Computed values

ReF₆ + HN(CH₃)₂ → Re(N(CH₃)₂)F₅ + HF (protonolysis, gas phase) was studied in transition-state theory with Eckart tunneling on ωB97M-V//ωB97X-D3(BJ) (remark: this method missed its lab check on rates; strong spin-orbit coupling is left out), where its log10 of the high-pressure-limit rate constant (cm³ molecule⁻¹ s⁻¹) at 100 °C equals -19.9, its log10 of the high-pressure-limit rate constant (cm³ molecule⁻¹ s⁻¹) at 200 °C equals -18.9, its log10 of the high-pressure-limit rate constant (cm³ molecule⁻¹ s⁻¹) at 300 °C equals -18.2 and its log10 of the high-pressure-limit rate constant (cm³ molecule⁻¹ s⁻¹) at 400 °C equals -17.7.
An O atom (in F2HOTi; bonded to H and Ti, and to Ti of the surface; donating an H bond to O) of the adsorbed product of the step O-TiF3* + H2O → O-TiF2(OH)* + HF (earlier: TiF4 binds at O-H and loses F as HF) on hydroxylated anatase TiO2(001), with 4.7 terminal OH per nm² (coverage 0.78 per nm²) was studied in r2SCAN ΔSCF on r2SCAN+rVV10 geometries (remark: its lab check passed, but had no case like this; the real surface's full reconstruction is left out; the product may have lower forms), where its O 1s core-level binding energy (CLBE, from the surface's pre-adsorption vacuum level, aligned to one measured peak) equals 536.73 eV, its binding energy offset of the oxygen 1s photoemission peak from the substrate's own peak equals 1.07 eV, its initial-state part of BE(O 1s) − BE(substrate O 1s) equals -0.03 eV and its O 1s XPS shift due to final-state effects, measured from the substrate's own peak equals 1.10 eV.
Interstitial Mn in 3C-SiC [F-43m] (charge +1, no free-carrier scattering, 1e20 defects/cm³) was studied in r2SCAN + T-matrix and Boltzmann transport (remark: this method missed its lab check on dopants that give free carriers; the defect's scattering is probably a little low; may not be converged in the phonon mesh), where its lattice thermal conductivity at 300 K with a boundary scattering length of 20 nm equals 29.0 W m-1 K-1, its lattice thermal conductivity at 300 K with a boundary scattering length of 100 nm equals 65.1 W m-1 K-1 and its lattice thermal conductivity at 300 K with a boundary scattering length of 1000 nm equals 123 W m-1 K-1.
Within transition-state theory on ωB97M-V//r2SCAN+rVV10, the reaction O-AlMe(OiPr)* + H2O2 → O-Al(OMe)(OiPr)* + H2O (oxidant's insertion; following O-H* + AlMe2(OiPr) → O-AlMe(OiPr)* + CH4; the grafted Al is bonded to one O and one OH of the surface) on hydroxylated α-Al₂O₃(0001) surface (15.3 bridging OH nm⁻²) (in-plane supercell area 1.37 nm²) (remark: not checked against measurements; its electronic state is in doubt) is found to have a base-10 logarithm of the rate constant (s⁻¹) at 400 °C, with the adsorbed state as the initial state of 3.6.
Within r2SCAN+rVV10, the band of the C-C stretch of CH2 bonded to two C (mixed with the bend of CH bonded to two C and Ir; 2 modes per cell) at the reacting site after the step O-H* + Ir(MeCp)(chd) → O-Ir(chd)* + MeCpH (chd = 1,3-cyclohexadiene) on hydroxylated α-cristobalite SiO₂(101) (single silanols, 4.9 OH/nm²) (1.6 nm² per periodic cell) (remark: such values missed their lab check in r2SCAN+rVV10; the product may have lower forms) is found to have an intensity-weighted mean harmonic frequency of 874 cm^-1.
Within PW6B95-D3(BJ)//ωB97X-D3(BJ), the product complex of the gas-phase ligand exchange MoO2(CH3)Cl + Al(CH3)3 → MoO2(CH3)2 + Al(CH3)2Cl (singlet) (remark: not checked against measurements) is found to have a ΔH(298 K) relative to separated reactants of -159.0 kJ mol⁻¹.
C on P's site next to C on P's site in zinc-blende InP [F-43m] (charge +2, Cs symmetry, local vibrational mode: the 4th highest of 5, in a phonon gap) was studied in DFT (r2SCAN) (remark: its lab check passed, but had no case like this), where its change in harmonic wavenumber when both of the defect's carbon-12 atoms are replaced by carbon-13 equals -7.3 cm^-1.
Within transition-state theory on r2SCAN+rVV10, a single W adatom on Cu(111) with Ru in a quarter of its top layer (remark: not checked against measurements; the adatom is metastable, as it's lower once it enters or rearranges the surface; the slab's magnetism may be an artefact; the added element's arrangement is assumed; the prefactor is assumed, and may be tenfold off) is found to have a site-to-site jump frequency per path along the easiest direction at 25 °C of 6600 s⁻¹, a site-to-site jump frequency per path along the easiest direction at 100 °C of 520000 s⁻¹, a site-to-site jump frequency per path along the easiest direction at 250 °C of 8.4e+07 s⁻¹ and a site-to-site jump frequency per path along the easiest direction at 400 °C of 1.5e+09 s⁻¹.
AlN (wurtzite), In content 12.5% and Gd content 12.5% of cation sites (unstressed, one Al₃₆In₆Gd₆N₄₈ SQS, +P to −P along the lowest unconstrained path located, 48 f.u. switched) was studied in r2SCAN+rVV10 (remark: not checked against measurements), where its switching barrier E_b equals 75.3 meV per formula unit.
Within hybrid DFT (HSE06), V_O–N complex near the a-ZrO₂/a-Al₂O₃ interface (at a depth of 0.1 Å in amorphous Al₂O₃ from interface 1) (remark: one site in one model; this method missed its lab check) is found to have an isotropic 14N hyperfine parameter at the most spin-polarized atom in charge state 0 of 23.2 MHz.
Within DFT (r2SCAN), an In atom (bonded to 5 O; to 6 O without the defect; 2.36 Å from the defect) at an O vacancy (charge +2; the missing O was bonded to 4 In; nearest metals In at 2.4 Å, In at 2.4 Å, In at 2.6 Å, In at 2.7 Å and Ga at 3.3 Å) in amorphous mixed oxide of indium, gallium and zinc in the atomic proportions 3:2:1 (remark: not checked against measurements; a learned potential made the glass; includes a lasting rearrangement of the glass; without the cell's charged background, about 0.2 eV higher per unit of positive charge; with the core hole its sign may differ) is found to have an initial-state In 1s core-level binding energy shift relative to the In average in the defect-free film of 0.10 eV and an initial-state chemical shift of the In 1s XPS binding energy from the same atom's defect-free value of 0.17 eV.
Within RPBE//rev-vdW-DF2, CH₃CH₂CH₂N(CH₃)CH₃ adspecies on the Al termination of Ni₂Al₃(101̄1) (remark: the same calculation in rev-vdW-DF2 missed its lab check) is found to have an adsorption energy (negative values indicate binding) of -0.18 eV and a formation energy relative to CH₄(g), NH₃(g) and H₂(g) of 4.58 eV.
Within r2SCAN molecular dynamics, a recoil event initiated on the gallium sublattice of gallium antimonide [F4̄3m] (4-fold coordinated by Sb, 144 atoms in the cell, 0 K, knock-on direction ≈3° from [110] and 38° from an outward bond vector, Ga atom 4.3 Å ahead and 0.2 Å off that line) (remark: not checked against measurements; from the kinematics of one head-on collision with a free atom) is found to have a minimum hydrogen ion kinetic energy to reach the recoil threshold for any stable defect of 141 eV, a minimum helium ion kinetic energy to reach the recoil threshold for any stable defect of 38.6 eV, a minimum boron ion kinetic energy to reach the recoil threshold for any stable defect of 17.1 eV, a minimum fluorine ion kinetic energy to reach the recoil threshold for any stable defect of 11.8 eV, a minimum argon ion kinetic energy to reach the recoil threshold for any stable defect of 8.56 eV and a minimum arsenic ion kinetic energy to reach the recoil threshold for any stable defect of 7.94 eV.
Within ωB97M-V/C-PCM//B3LYP-D4, the aqueous cleavage of the Si-Si bond of SiF2-Si on an edge of a ten-atom cage cut from silicon and capped with H, as on a (100) face (a cluster model of silicon) by water (helped by H3PO4) (3 further explicit waters, etchant at 1 mol/L, associative path) (remark: this method missed its lab check; the change with temperature is unreliable) is found to have a log10(k_Eyring/s⁻¹) per bond at 80 °C with 1 mol/L etchant of -3.4 and a log10(k_Eyring/s⁻¹) per bond at 160 °C with 1 mol/L etchant of -2.5.
Within r2SCAN+rVV10, a neutral S atom on Si's site in Si(001)-(2×1)-H surface with the in-plane lattice strained +3.0% from its unstrained value (in-plane supercell area 2.51 nm²) (remark: this method missed its lab check; may include the trapping of the dopant's carrier; the dopant has lost some of that site's bonds) is found to have a segregation energy from the ninth to the sixth atomic layer, negative if favourable of -0.04 eV.
gaseous RhOF2 (name: difluorooxorhodium) was studied in binary-encounter-Bethe (BEB) theory on Hartree-Fock orbitals with an ωB97M-V threshold (remark: not checked against measurements), where its Maxwellian-averaged ionization rate coefficient at an electron temperature of 2 eV equals 2.6e-17 m³/s and its Maxwellian-averaged ionization rate coefficient at an electron temperature of 3 eV equals 3.6e-16 m³/s.
A Pt substitutional on Zn (Pt_Zn) in wurtzite zinc oxide (charge -1, spin 1/2, about Cs symmetry, nucleus: O with 3 Zn at 1.95 Å and 1 Pt at 2.29 Å, 2.29 Å from the atom with the most spin) was studied in hybrid DFT (HSE06), where its a_iso(¹⁷O) equals -108 MHz, its anisotropic ¹⁷O hyperfine coupling constant b (A∥ = a + 2b) equals -21.7 MHz, its ¹⁷O quadrupolar coupling constant C_Q equals -2.13 MHz, its η_EFG equals 0.45, its N↑ − N↓ in the atom's Voronoi cell equals 0.135 electrons and its s-orbital spin population in the atom's PAW sphere equals 0.013 electrons.
Within TASK, N on Si's site near the interface of pseudomorphic Si0.75Ge0.25 on Si(001) (7.9 Å into the Si0.75Ge0.25 from interface 1, at a site bonded to 1 Ge + 3 Si) (remark: one site in one model; the same calculation in HSE06 missed its lab check) is found to have an effective electron correlation energy, U_eff, of the defect in charge state 0 of 0.65 eV.
A complex of a Ge substitutional on Si and a Si antisite on the N site (Ge_Si–Si_N) in β-silicon nitride (lowest-energy configuration for each charge state) was studied in hybrid DFT (HSE06) (remark: not checked against measurements), where its lowest eigenvalue of the elastic dipole tensor in charge state -1, with the Fermi level at the VBM (positive for lattice expansion) equals 3.8 eV, its middle eigenvalue of the elastic dipole tensor, charge state -1, E_F at the valence band maximum (positive for lattice expansion) equals 24.3 eV and its largest principal elastic dipole component, q = -1, Fermi level referenced to and set at the VBM (positive sign for lattice dilation) equals 32.1 eV.
Within rev-vdW-DF2, the reaction HfHCp(NH)* → HfH(NH)* + (Cp)* on Hf/N-terminated HfN(100) (remark: the saddle has no imaginary mode on a rigid slab; a much lower path may exist; DFT didn't follow the whole path) is found to have a r(Hf···C) of the scissile bond in the transition structure of 3.87 angstrom, a net adsorbate charge at the transition state from Bader analysis of -1.19 e and a zero-point energy correction to the forward activation energy of -0.07 eV.
chlorine incorporated in place of oxygen in the amorphous InGaZnO₄ network (charge +1, as a chloride ion, with Cl bonded to Ga at 2.24 Å, In at 2.52 Å, In at 2.89 Å) was studied in DFT (r2SCAN) (remark: a learned potential made the glass), where its ω_max of the defect (harmonic, host fixed) equals 312 cm^-1 and its Bader effective charge of that Cl equals -0.60 e.
a single Pt adatom at a close-packed step of Nb(110) was studied in transition-state theory on r2SCAN+rVV10 with PBEsol's prefactor (remark: this method missed its lab check on barriers; the program warned about an electronic state; the slab's magnetism may be an artefact; the prefactor is assumed, and may be tenfold off), where its single-path rate of adatom descent at the step via atomic exchange at 25 °C equals 440 s⁻¹, its single-path rate of adatom descent at the step via atomic exchange at 100 °C equals 34000 s⁻¹, its single-path rate of adatom descent at the step via atomic exchange at 250 °C equals 4.9e+06 s⁻¹ and its single-path rate of adatom descent at the step via atomic exchange at 400 °C equals 7.6e+07 s⁻¹.
a short-circuited capacitor of tetragonal P4mm PbZr₀.₅Ti₀.₅O₃(001) with TiN(001) electrodes (16 cation planes thick, ending in (Zr,Ti)O2 below and PbO above, ordered alloy, rock-salt TiN strained to fit the film, abrupt single-domain model) was studied in r2SCAN+rVV10 (remark: not checked against measurements; the electrode is strained by up to 5.5%; sensitive to spin; carriers spilled into the film in r2SCAN+rVV10, so barriers and fields reflect a pinned band edge, not the interface; electrons in the film probably pin an interface's barrier), where its up-minus-down polarization difference in n-type SBH, averaged over both electrodes equals 0.49 eV.
oxidation of the Si-Si bond of SiF₃-SiH₃ (Si cluster model) by H₂O₂(aq) with F⁻(aq) (stepwise oxidation mechanism, with 3 additional explicit waters, etchant as a preformed complex at 1 M) was studied in ωB97M-V/SMD//B3LYP-D4 (remark: this method missed its lab check; no saddle was found, so a constrained structure stands in for it), where its ΔG of TS1 for Si-F bond formation at 25 °C with respect to the separate reactants equals 26.6 kJ mol⁻¹.
Within rev-vdW-DF2, SiH₂Cl₂/Si-terminated NbSi₂(101̄2) with an Nb precoverage of 16.9 nm⁻² (slab cell with a surface area of 1.53 nm²) (remark: this method missed its lab check on clean surfaces; the surface itself rearranges; an adsorbed state may be short-lived; it may split as it lands; the layer has a lower arrangement that the search missed; the layer is metastable) is found to have an adsorption energy (negative values indicate binding) of -3.17 eV.
A C atom (bonded to 3 H and Si; one of 3 alike) of intact adsorbed SiMe3(NMe2) on bare In0.5Ga0.5As(110) (coverage 0.69 per nm²) was studied in HSE06 ΔSCF on r2SCAN+rVV10 geometries (remark: not checked against measurements; the alloy is an ordered stand-in), where its C 1s core-level shift relative to C bonded to 3 H and one Si in gas-phase SiMe3(NMe2) equals -0.22 eV.
Within r2SCAN+rVV10, the band of the symmetric Mo-O stretch of O bonded to C and two Mo (mixed with the skeletal bend at O bonded to C and two Mo; one mode per cell) at the reacting site after the step OMe* → H2C=O* + H* (earlier: OMe is adsorbed alone) on clean Mo(110) (1.1 nm² per periodic cell) (remark: the product may have lower forms) is found to have a mean length of the bonds involved in the stretch of 2.096 angstrom, a longitudinal interatomic force constant (Cartesian IFC) of the bond of 8.9 eV/Å² and a band composition (share of the assigned motion) of 66 %.
Within rev-vdW-DF2, an adlayer of 1,5-cyclooctadiene on the Ir(100) surface (1.86 nm² cell, cod: 1,5-cyclooctadiene) (remark: not checked against measurements; at best metastable in rev-vdW-DF2) is found to have an integral adsorption energy per adsorbate at 2.1 nm⁻² (negative if bound) of -2.44 eV.
Within LAK with a full core hole on r2SCAN geometries, an O atom (neighbours Ga at 1.83 Å (which has 4 O), Zn at 1.97 Å (3 O), In at 2.13 Å (4 O); 2.75 Å from the defect) at an O vacancy (charge 0; the missing O was bonded to 2 In and 1 Zn; nearest metals In at 1.7 Å, In at 1.9 Å, Zn at 2.0 Å, Zn at 2.9 Å and Ga at 3.6 Å) in amorphous mixed oxide of indium, gallium and zinc in the atomic proportions 2:1:2 (remark: such values missed their lab check; a learned potential made the glass) is found to have an O K-edge NEXAFS onset shift referenced to the same atom without the defect of -0.24 eV and an O K-edge XAS centroid shift vs. the same atom in the defect-free structure of -0.13 eV.
A complex of a C substitutional on O and a Si substitutional on Ga (C_O–Si_Ga) in beta-gallium(III) oxide (charge 0, at a 3-fold site of O and a 4-fold site of Ga, C1 symmetry, atom: the defect's C, with 1 Si and 2 Ga as neighbours) was studied in DFT (r2SCAN), where its on-site force constant along the stiffest axis (all other atoms fixed) equals 35.6 eV/Å², its on-site force constant along the intermediate principal axis (all other atoms fixed) equals 28.0 eV/Å² and its self-force constant along the softest principal axis with the rest of the lattice frozen equals 6.87 eV/Å².
Within DFT (r2SCAN), Pt migration by the interstitial mechanism in Mo2C [Pbcn] (axes a < c < b) (remark: not checked against measurements; a lower, disordered structure isn't counted) is found to have a diffusion barrier along [001] of 0.95 eV, a migration barrier in all three dimensions of 1.78 eV and a formation energy of the highest transition state for Pt migration, referenced to bulk Pt of 6.36 eV.
Al(dmap)(CH3)2 adsorbed on Al/Ni-terminated NiAl(110) precovered with 2.4 dmap per nm² (1.64 nm² cell, dmap: 1-dimethylamino-2-propoxide) was studied in RPBE//rev-vdW-DF2 (remark: the same calculation in rev-vdW-DF2 missed its lab check on clean surfaces; the layer has a lower arrangement that the search missed; it binds differently on the clean surface), where its change in adsorption energy relative to the clean surface (positive = weaker binding) equals 0.06 eV.